Simulation summary

Calculations on ZrPd12Cu6 (space group R-3) with DFT (r2SCAN) yield a resistivity times mean free path along worst axis of 29.0 ×10⁻¹⁶ Ω m².